r2SCAN+D3(BJ) predicts that CaGeO3 perovskite (Pnma) (+1% uniaxial strain along [001], other dimensions held) has a static dielectric constant of 18. Measurements on CaGeO3 (perovskite, Pnma) find a static permittivity of 25 (approximate, decompressed high-pressure phase, infrared reflectivity).
r2SCAN gives Zn2La2CuAgP4 (Cm) a hole mass (harmonic mean over directions) of 0.304 m_e.
PBEsol predicts that GaAl₂BP₄ (Amm2) (remark: doubtful) has a mean electronic relative permittivity of 9.944 and a long-wavelength refractive index (mean over directions) of 3.154.
HISS gives Sc₃Tl₂InSe₆ (scandium thallium indium selenide) (C2/m) a volume of 26 Å³ per atom.
MVS predicts that MgCN2 (R-3m) (+1% biaxial strain in the (0001) plane) has a calculated smallest direct gap of 5.643 eV.
Stillinger-Weber (force field) predicts that HgZn₄SeTe₄ (R3m) has a lowest optical phonon at the zone centre (negative if imaginary) of 30.62 cm⁻¹.
r2SCAN gives Ru2CuPtO8 (Immm) (-1.5% biaxial strain in the (100) plane) a volume of 10 Å³ per atom.
WC gives Ba₃Ca intermetallic (P4/mmm) (remark: doubtful) a mean Fermi velocity of 2.710 10⁵ m/s.
PBEsol predicts that VCoGe (F-43m) (remark: doubtful) has a mean electronic relative permittivity of 28.00, a mean lattice thermal conductivity at 300 K of 29.79 W/(m K), a mean lattice thermal conductivity at 300 K with a single isotope of each element of 31.52 W/(m K) and a long-wavelength refractive index (mean over directions) of 5.292.
rMS-RPBEl predicts that In₂GaAlAs₃P (Cm) has a formation energy of -0.3 eV per atom.
PBEsol predicts that Ce₂N₂Se (P-3m1) (under biaxial strain of -3% in the (0001) plane, other dimensions fixed) has a lowest optical phonon at the zone centre (negative if imaginary) of 127.5 cm⁻¹.
MEAM (force field) predicts that L12 TiPd₃ (Pm-3m) (+2% (001) biaxial strain) has a lowest optical phonon at the zone centre (negative if imaginary) of 118.6 cm⁻¹.